{"compound": "In6P2AsSb3", "space_group": "Pm", "system": "neutral Sb vacancy (site 3 of 3), 24-atom cell, from the pure elements", "method": "N12", "remark": "doubtful: it includes the strain energy of another functional's geometry", "defect formation enthalpy ΔHf [eV]": 1.9}
{"compound": "Na16Ba6N", "space_group": "Im-3m", "system": "neutral Ba on the Na site (Ba_Na) (8-fold site), 46-atom host supercell, chemical potentials taken from the elemental phases", "method": "HSE06", "remark": "doubtful: it includes the strain energy of another functional's geometry", "defect formation enthalpy ΔHf [eV]": 0.3}
{"compound": "KTi2F7", "space_group": "Cmmm", "system": "neutral Ti interstitial (Ti_i), 30-atom host supercell, chemical potentials taken from the elemental phases", "method": "SevenNet-0 (machine-learned potential)", "defect formation enthalpy ΔHf [eV]": 2.0}
{"compound": "Cs5AgO2Te", "space_group": "P4/mmm", "system": "neutral vacant O site (Va_O), 36-atom host supercell, chemical potentials taken from the elemental phases", "method": "SevenNet-0 (machine-learned potential)", "defect formation enthalpy ΔHf [eV]": 2.6}
{"compound": "LaPd6Te2", "space_group": "Cm", "system": "neutral vacant Pd site (Va_Pd) (next to 4 La and 8 Pd), 36-atom host supercell, chemical potentials taken from the elemental phases", "method": "SOGGA", "remark": "doubtful: it includes the strain energy of another functional's geometry", "defect formation enthalpy ΔHf [eV]": 1.5}
{"compound": "K2Mo3As3", "space_group": "P-6m2", "system": "neutral Mo interstitial (Mo_i), 32-atom host supercell, chemical potentials taken from the elemental phases", "method": "HSE06", "remark": "doubtful: it includes the strain energy of another functional's geometry", "defect formation enthalpy ΔHf [eV]": 2.4}
{"compound": "SrCaMgPAs", "space_group": "Cmc21", "system": "neutral vacant As site (Va_As), 60-atom host supercell, chemical potentials taken from the elemental phases", "method": "LDA", "remark": "doubtful: it includes the strain energy of another functional's geometry", "defect formation enthalpy ΔHf [eV]": 3.9}
{"compound": "ordered Sn0.25Si0.75O2", "space_group": "C2", "system": "neutral vacant O site (Va_O) (site 1 of 4), 24-atom host supercell, chemical potentials taken from the elemental phases", "method": "r2SCAN", "remark": "doubtful", "defect formation enthalpy ΔHf [eV]": 5.4}
{"compound": "HfTiZnGa", "space_group": "I-4m2", "system": "neutral vacant Hf site (Va_Hf), 32-atom host supercell, chemical potentials taken from the elemental phases", "method": "HSE06", "remark": "doubtful: it includes the strain energy of another functional's geometry", "defect formation enthalpy ΔHf [eV]": 1.7}
{"compound": "Co13Ni3", "space_group": "Amm2", "system": "neutral Co vacancy (site 6 of 7), 32-atom cell, Ni-rich", "method": "PBEsol", "defect formation enthalpy ΔHf [eV]": 2.0}
{"compound": "ScHf3Pt12", "space_group": "P4/mmm", "system": "neutral vacant Pt site (Va_Pt) (site 2 of 5), 32-atom host supercell, chemical potentials taken from the elemental phases", "method": "PBEsol", "defect formation enthalpy ΔHf [eV]": 2.6}
{"compound": "HgZnS2", "space_group": "Pm", "system": "neutral S interstitial, 24-atom cell, from the pure elements", "method": "LDA", "remark": "doubtful: it includes the strain energy of another functional's geometry", "defect formation enthalpy ΔHf [eV]": 1.3}
{"compound": "Sr3Pd4Bi2Sb2", "space_group": "P-3m1", "system": "neutral vacant Pd site (Va_Pd) (8-fold site), 44-atom host supercell, chemical potentials taken from the elemental phases", "method": "r2SCAN", "remark": "doubtful: it includes the strain energy of another functional's geometry", "defect formation enthalpy ΔHf [eV]": 0.6}
{"compound": "PbOsO3", "space_group": "I41/amd", "system": "neutral vacant Os site (Va_Os), 40-atom host supercell, chemical potentials taken from the elemental phases", "method": "r2SCAN+SOC", "remark": "doubtful: it includes the strain energy of another functional's geometry", "defect formation enthalpy ΔHf [eV]": 2.8}
{"compound": "Al6AsSb5", "space_group": "Pmm2", "system": "neutral As on the Al site (As_Al) (site 4 of 4), 48-atom host supercell, chemical potentials taken from the elemental phases", "method": "r2SCAN+SOC", "remark": "doubtful: it includes the strain energy of another functional's geometry", "defect formation enthalpy ΔHf [eV]": 1.7}
{"compound": "Cs2BaSn2Te4", "space_group": "C2/m", "system": "neutral vacant Sn site (Va_Sn), 27-atom host supercell, chemical potentials taken from the elemental phases", "method": "r2SCAN", "defect formation enthalpy ΔHf [eV]": 1.8}
{"compound": "Ca6Mg2N", "space_group": "Fm-3m", "system": "neutral Ca interstitial (Ca_i), 36-atom host supercell, chemical potentials taken from the elemental phases", "method": "rev-vdW-DF2", "remark": "doubtful: it includes the strain energy of another functional's geometry", "defect formation enthalpy ΔHf [eV]": 2.2}
{"compound": "Ca2MgZnBi4", "space_group": "I-4m2", "system": "neutral vacant Ca site (Va_Ca), 32-atom host supercell, chemical potentials taken from the elemental phases", "method": "SevenNet-l3i5 (machine-learned potential)", "defect formation enthalpy ΔHf [eV]": 1.9}
{"compound": "Zn2InAl3O8", "space_group": "R-3m", "system": "neutral Al-on-Zn antisite, 28-atom cell, from the pure elements", "method": "LDA", "remark": "doubtful: it includes the strain energy of another functional's geometry", "defect formation enthalpy ΔHf [eV]": -1.0}
{"compound": "TiCu5", "space_group": "F-43m", "system": "neutral Ti vacancy, 24-atom cell, Cu-rich", "method": "r2SCAN", "defect formation enthalpy ΔHf [eV]": 2.2}
{"compound": "ZrPdSb", "space_group": "Pnma", "system": "neutral vacant Pd site (Va_Pd), 24-atom host supercell, chemical potentials taken from the elemental phases", "method": "LDA", "remark": "doubtful: it includes the strain energy of another functional's geometry", "defect formation enthalpy ΔHf [eV]": 1.2}
{"compound": "YGe2TaO8", "space_group": "I-4", "system": "neutral Ta on the Ge site (Ta_Ge) (site 1 of 2), 24-atom host supercell, chemical potentials taken from the elemental phases", "method": "vdW-DF2", "remark": "doubtful: it includes the strain energy of another functional's geometry", "defect formation enthalpy ΔHf [eV]": -2.7}
{"compound": "FeGa4", "space_group": "Im-3m", "system": "neutral Fe on the Ga site (Fe_Ga), 25-atom simulation cell, Fe-rich chemical potentials", "method": "MS-B86bl", "remark": "doubtful: it includes the strain energy of another functional's geometry", "defect formation enthalpy ΔHf [eV]": 0.1}
{"compound": "La2Ir4RhGe3", "space_group": "P-4m2", "system": "neutral La on the Ir site (La_Ir) (site 3 of 3), 30-atom host supercell, chemical potentials taken from the elemental phases", "method": "SCAN+rVV10", "remark": "doubtful: it includes the strain energy of another functional's geometry", "defect formation enthalpy ΔHf [eV]": 1.6}
{"compound": "La2Zn7Ga", "space_group": "P-4m2", "system": "neutral vacant Zn site (Va_Zn) (site 4 of 5), 30-atom host supercell, chemical potentials taken from the elemental phases", "method": "r2SCAN+SOC", "remark": "doubtful: it includes the strain energy of another functional's geometry", "defect formation enthalpy ΔHf [eV]": 1.4}
{"compound": "ordered Ba0.25Ca0.75Al2", "space_group": "Cm", "system": "neutral vacant Al site (Va_Al) (site 1 of 6), 36-atom host supercell, chemical potentials taken from the elemental phases", "method": "HSE06", "remark": "doubtful: it includes the strain energy of another functional's geometry", "defect formation enthalpy ΔHf [eV]": 0.9}
{"compound": "Hg4SSeTe2", "space_group": "I-42m", "system": "neutral Hg vacancy, 32-atom cell, from the pure elements", "method": "PBEsol", "defect formation enthalpy ΔHf [eV]": 1.5}
{"compound": "TiHf5NbC7", "space_group": "Cm", "system": "neutral vacant C site (Va_C) (site 5 of 7), 42-atom host supercell, chemical potentials taken from the elemental phases", "method": "PET-MAD-S 1.6 (machine-learned potential)", "defect formation enthalpy ΔHf [eV]": 1.4}
{"compound": "MgLa2CBi", "space_group": "P4/mmm", "system": "neutral C-on-Bi antisite, 40-atom cell, from the pure elements", "method": "MACE-MPA-0 (machine-learned potential)", "defect formation enthalpy ΔHf [eV]": 4.4}
{"compound": "Ga2B5N6As", "space_group": "Cm", "system": "neutral vacant B site (Va_B) (site 3 of 5), 42-atom host supercell, chemical potentials taken from the elemental phases", "method": "MS1", "remark": "doubtful: it includes the strain energy of another functional's geometry", "defect formation enthalpy ΔHf [eV]": 2.7}
{"compound": "LaZrGe", "space_group": "P4/nmm", "system": "neutral vacant La site (Va_La), 24-atom host supercell, chemical potentials taken from the elemental phases", "method": "HSE06", "remark": "doubtful: it includes the strain energy of another functional's geometry", "defect formation enthalpy ΔHf [eV]": 3.1}
{"compound": "La4Y2O9", "space_group": "Cm", "system": "neutral La vacancy (site 1 of 4), 30-atom cell, from the pure elements", "method": "PBEsol", "defect formation enthalpy ΔHf [eV]": 12.7}